First-principles data

We ran Boltzmann equation in PET-MAD, on a structure that the potential relaxed and DFT didn't on Cs2Te3 (Cmc21) (temperature: 200) and found that its MLIP-BTE fraction of phonon thermal conductivity arising from intermode tunneling at 200 K is 15 %, its four-phonon scattering fraction for heat-carrying phonons at 200 K (BTE, MLIP) is 12 % and its MLIP-BTE mean free path Λ50 at 50% thermal conductivity accumulation at 200 K is 10.7 nm.